Calculated properties

compound; symmetry; method; nanoparticle formation energy ΔE_f at a size of 5 nm, using slab models relaxed only with a machine-learned interatomic potential [eV per atom]
InPtSr; Pnma, No. 62; r2SCAN+rVV10, with faces that a learned potential relaxed and DFT didn't; -0.684
Cs2V5O13; I4mm; r2SCAN+U+rVV10, with faces that a learned potential relaxed and DFT didn't; -2.323
Mn2ZnSe4; Fd-3m, No. 227; r2SCAN, with faces that a learned potential relaxed and DFT didn't; -0.675
Ga2GeTe; P-4m2, No. 115; r2SCAN+rVV10, with faces that a learned potential relaxed and DFT didn't; -0.054